Calculated properties

Compound; Space group; Case; Functional; Calculated band gap [eV]
monoclinic ordered Ge0.25Si0.75O2; C2, #5; biaxial ε_∥ = -1%, (001) plane; rev-vdW-DF2; 4.8